## Zr2HfN3 in P2_1/m, #11
WC results
mean atomic volume: 12 Å^3/atom

## InBSb2 in P3m1
PET-OMat-S (machine-learned potential) results
mean atomic volume: 26 Å^3/atom